Simulation summary

C₉H₆N₂O₅ in P1̄ was studied in r2SCAN+rVV10, where its conduction-band effective mass at 5° from the c axis equals 3.4 mₑ, its effective electron mass at 6° to the a* axis equals 5.4 mₑ and its effective electron mass at 5° to the b* axis equals 42 mₑ.
Mg₂(OH)₃Cl in Pnma was studied in r²SCAN, where its electron mass parallel to the c-axis equals 0.43 mₑ, its me* along a equals 0.44 mₑ and its effective electron mass in the b direction equals 0.45 mₑ.
Within r²SCAN, Na₂InGaF₆ in R3 is found to have a me* in the ab plane of 0.92 mₑ and an electron mass parallel to the c-axis of 0.63 mₑ.
Within r²SCAN, CsLuF4 in Cmcm is found to have an effective electron mass in the b direction of 0.53 mₑ, a me* along a of 0.54 mₑ and an electron mass parallel to the c-axis of 0.57 mₑ.
Ca₃YMn₃O₃(BO₃)₄ in Pm was studied in r2SCAN+U, where its effective electron mass in the b direction equals 2.1 mₑ, its electron mass 9° off the a-axis equals 7.1 mₑ and its me* (9° from c*) equals 8.8 mₑ.
CH₅N₅O₆PbS in P1̄ was studied in r2SCAN+rVV10, where its me* at 18° from [110] equals 5.7 mₑ, its me* at 2° from [11̄0] equals 8.9 mₑ and its me* (3° from c*) equals 14 mₑ.
Within r²SCAN, Bi2CuTiO6 in P21/c is found to have a me* along a of 9.8 mₑ and an effective electron mass in the b direction of 16 mₑ.
Within r2SCAN+rVV10, C7H9NO4S in P-1 is found to have a me* at 5° from [101̄] of 2.0 mₑ, a me* at 9° from [101] of 3.5 mₑ and an effective electron mass at 9° to the b* axis of 15 mₑ.
Within r²SCAN, Tb(SO4)(OH) in P21/c is found to have an electron mass 17° off the a-axis of 2.6 mₑ, a me* (17° from c*) of 3.5 mₑ and an effective electron mass in the b direction of 4.9 mₑ.
Ba₄NiTc₂O₁₂ in R3̄m was studied in r2SCAN+U, where its me* in the ab plane equals 2.0 mₑ and its electron mass parallel to the c-axis equals 8.0 mₑ.
C₆HCl₆N in Pbcm was studied in r2SCAN+rVV10, where its effective electron mass in the b direction equals 1.9 mₑ, its me* along a equals 20 mₑ and its electron mass parallel to the c-axis equals 21 mₑ.
La₂O₂(O₂) in Immm was studied in r²SCAN, where its me* along a equals 1.0 mₑ, its electron mass parallel to the c-axis equals 2.3 mₑ and its effective electron mass in the b direction equals 3.4 mₑ.
Within r²SCAN, RaH₂SiP₄O₁₄ in P1̄ is found to have a conduction-band effective mass at 24° to the b direction of 0.46 mₑ, an electron mass 3° off the a-axis of 0.52 mₑ and a me* (18° from c*) of 0.58 mₑ.
Within r2SCAN+rVV10, AlNSeBr3 in P21/c is found to have an effective electron mass at 8° to the a* axis of 5.3 mₑ, a conduction-band effective mass at 8° from the c axis of 8.9 mₑ and an effective electron mass in the b direction of 19 mₑ.
Within r2SCAN+U, Gd₃MoO₇ in Pnma is found to have a me* along a of 1.4 mₑ, an effective electron mass in the b direction of 4.6 mₑ and an electron mass parallel to the c-axis of 12 mₑ.
CsB₃O₃F₂(OH)₂ in P2₁/c was studied in r²SCAN, where its conduction-band effective mass at 6° from the c axis equals 0.52 mₑ, its effective electron mass in the b direction equals 0.58 mₑ and its effective electron mass at 6° to the a* axis equals 0.65 mₑ.